First-principles data

compound  symmetry  case  theory  remark  result
MgH6Cu3O6Cl2  P-3m1  neutral Cl interstitial, 36-atom cell  HISS  -  calculated energy gap between occupied and unoccupied states 0.000 eV; total spin moment per cell 5 μB; largest local magnetic moment (spin contribution) 0.749 μB
triclinic Ca5 Ge3 O11  P-1, no. 2  substitutional gallium impurity at the germanium site (site 2 of 3), 1 in 6  DD-r²SCANH  -  calculated energy gap between occupied and unoccupied states 4.364 eV; total spin moment per cell 1 μB; largest local magnetic moment (spin contribution) 0.814 μB
orthorhombic ordered Hg0.8Zn0.2Se0.4Te0.6  Imm2, no. 44  -  r²SCAN  -  calculated energy gap between occupied and unoccupied states 0.000 eV
orthorhombic Ga1 O8 Ru1 Sr4  Cmmm, no. 65  neutral missing oxygen atom (next to 1 Ga), 28-atom cell  HSE12s  not the ground state  calculated energy gap between occupied and unoccupied states 2.098 eV; total spin moment per cell 4 μB; largest local magnetic moment (spin contribution) 1.348 μB
monoclinic ordered In0.4Ga0.6As0.2Sb0.8  Cm, no. 8  neutral missing gallium atom (site 3 of 3), 30-atom cell  HSE06  -  calculated energy gap between occupied and unoccupied states 0.000 eV; total spin moment per cell 1 μB; largest local magnetic moment (spin contribution) 0.141 μB
CdZnGe2As4  I-4  Ga substituting for Ge (site 2 of 2), 1 in 8  BEEF-vdW  -  calculated energy gap between occupied and unoccupied states 0.000 eV
orthorhombic Ag1 Cr1 S4 Ti1  I2_12_12_1, no. 24  -  PBEsol  doubtful: the moment doesn't fit the electron count, so bands are partly filled on this k-mesh  calculated energy gap between occupied and unoccupied states 0.000 eV
monoclinic Cs1 F6 H1 Pt1  C2, no. 5  neutral missing fluorine atom (site 3 of 3), 36-atom cell  HISS  -  calculated energy gap between occupied and unoccupied states 3.510 eV; total spin moment per cell 1 μB; largest local magnetic moment (spin contribution) 0.633 μB
monoclinic NbAs2 (niobium diarsenide)  C2/m, no. 12  substitutional aluminum impurity at the arsenic site (8-fold site), 1 in 24  BEEF-vdW  -  calculated energy gap between occupied and unoccupied states 0.000 eV
α-lead dioxide  -  substitutional scandium impurity at the lead site, 1 in 8  rVV10  -  calculated energy gap between occupied and unoccupied states 0.000 eV
rhombohedral yttrium oxychloride  -  substitutional nitrogen impurity at the oxygen site, 1 in 8  DD-RSH-CAM  -  calculated energy gap between occupied and unoccupied states 4.482 eV; total spin moment per cell 1 μB; largest local magnetic moment (spin contribution) 0.579 μB
K2AuSb  Cmcm  Ge substituting for Sb, 1 in 8  HSE06  -  calculated energy gap between occupied and unoccupied states 0.758 eV; total spin moment per cell 1 μB; largest local magnetic moment (spin contribution) 0.227 μB
ScAsSe  I4/mmm  neutral Sc vacancy, 30-atom cell  r²SCAN  -  calculated energy gap between occupied and unoccupied states 0.000 eV
triclinic Ge6 Sn1  P-1, no. 2  neutral germanium on the tin site, 28-atom cell  GFN1-xTB (tight binding)  -  calculated energy gap between occupied and unoccupied states 0.000 eV
monoclinic Ge1 Hf1 O8 Ti2  Pm, no. 6  neutral hydrogen interstitial, 24-atom cell  rSCAN  -  calculated energy gap between occupied and unoccupied states 0.000 eV
Cd7S3SeTe3  Cm  I substituting for Te (site 1 of 3), 1 in 9  HSE06  -  calculated energy gap between occupied and unoccupied states 0.000 eV
Hf3VO8  C2/m  neutral O vacancy (site 3 of 3), 36-atom cell  HSE06  -  calculated energy gap between occupied and unoccupied states 1.798 eV; total spin moment per cell 5 μB; largest local magnetic moment (spin contribution) 1.623 μB
monoclinic Cd1 Hg2 Te3  Pm, no. 6  substitutional thallium impurity at the mercury site (site 3 of 4), 1 in 8  HSE06  -  calculated energy gap between occupied and unoccupied states 0.000 eV
stannite Cu2CdSnTe4  -  substitutional sulfur impurity at the tellurium site, 25% S  HSE06  -  calculated energy gap between occupied and unoccupied states 0.710 eV
BeAcGeH  P3m1  neutral H vacancy, 36-atom cell  PBEsol  -  calculated energy gap between occupied and unoccupied states 0.000 eV
monoclinic C1 Cu8 Se15 Sn4 Zn4  Cm, no. 8  -  mBEEF  -  calculated energy gap between occupied and unoccupied states 0.000 eV
epsilon-indium monoselenide  P-6m2, no. 187  substitutional rhodium impurity at the indium site (site 2 of 2), 1 in 16  LDA  -  calculated energy gap between occupied and unoccupied states 0.000 eV
stannite-type Cu2HgSnTe4  -  substitutional palladium impurity at the tin site, 1 in 4  PBEsol  -  calculated energy gap between occupied and unoccupied states 0.000 eV
anti-ReO3 copper nitride  -  substitutional rhodium impurity at the copper site, 1 in 24  r²SCAN  -  calculated energy gap between occupied and unoccupied states 0.000 eV
orthorhombic ordered W0.25Mo0.75SeTe  Pmm2, no. 25  substitutional indium impurity at the molybdenum site (site 3 of 3), 1 in 6  LDA  -  calculated energy gap between occupied and unoccupied states 0.000 eV
beta-Ge3N4  P63/m  Ag substituting for Ge, 8.33% Ag  DD-RSH-CAM  -  calculated energy gap between occupied and unoccupied states 2.294 eV; total spin moment per cell 1 μB; largest local magnetic moment (spin contribution) 0.672 μB
orthorhombic Cu2 Ge1 Mn1 S4  Pmn2_1, no. 31  -  PBEsol  -  calculated energy gap between occupied and unoccupied states 0.055 eV
trigonal ordered Hf0.6Zr0.4S1.2Se0.8  P3m1, no. 156  -  LDA  -  calculated energy gap between occupied and unoccupied states 0.125 eV
hexagonal Ca1 Mo6 Te6  P-6, no. 174  -  HSE12s  -  calculated energy gap between occupied and unoccupied states 0.020 eV
orthorhombic MgB4 (magnesium tetraboride)  Pnma, no. 62  substitutional tin impurity at the boron site (5-fold site), 1 in 32  r²SCAN+D3(BJ)-ATM  -  calculated energy gap between occupied and unoccupied states 0.000 eV
orthorhombic As1 Ga1 In1 N1  Pmc2_1, no. 26  substitutional carbon impurity at the nitrogen site, 1 in 8  LDA  -  calculated energy gap between occupied and unoccupied states 0.000 eV
rhombohedral As2 Ge1 Te4  R-3m, no. 166  substitutional tungsten impurity at the germanium site, 1 in 4  rVV10  doubtful: the moment doesn't fit the electron count, so bands are partly filled on this k-mesh  calculated energy gap between occupied and unoccupied states 0.000 eV